DFT results

Within r2SCAN, Y3InTe6 (#12) is found to have a calculated least direct gap of 0.27 eV.